Calculated properties

Pd$_6$ZnIn$_5$ (010) in C2/m, No. 12, thickness t = 13.7 Å
functional: r2SCAN meta-GGA
remark: doubtful: the k-mesh, or the interpolation on it, may be too coarse
density of states within about 0.2 eV of the Fermi level: 0.388 states/eV per atom

Hf$_4$NiGe in I422, No. 97
functional: optB86b-vdW
density of states within about 0.2 eV of the Fermi level: 1.153 states/eV per atom

V$_4$WRu, (110)-cut slab, thickness ≈ 8 Å, Fe substituted for the outermost Ru
functional: HSE06 hybrid DFT
density of states within about 0.2 eV of the Fermi level: 0.614 states/eV per atom

NiSiP$_2$ (11$\bar{2}$0) in P3m1, No. 156, thickness t = 5.2 Å
functional: DFT-LDA
density of states within about 0.2 eV of the Fermi level: 0.361 states/eV per atom

PtAg$_2$Cu$_3$ (11$\bar{2}$0) in R3m, No. 160, thickness t = 8.1 Å
functional: r2SCAN meta-GGA
density of states within about 0.2 eV of the Fermi level: 0.411 states/eV per atom

AuSn$_2$ in C2/c, No. 15
functional: r2SCAN meta-GGA
density of states within about 0.2 eV of the Fermi level: 0.397 states/eV per atom

MgYSc$_4$ (101) in P4/mmm, No. 123, thickness t = 9.6 Å
functional: r2SCAN meta-GGA
density of states within about 0.2 eV of the Fermi level: 1.631 states/eV per atom

ScZrRuFe in F-43m, (110) surface, 8.9 Å film
functional: HSE03
density of states within about 0.2 eV of the Fermi level: 0.531 states/eV per atom
spin polarisation near the Fermi level: -17.47 %
largest spin moment on one atom: 2.757 μB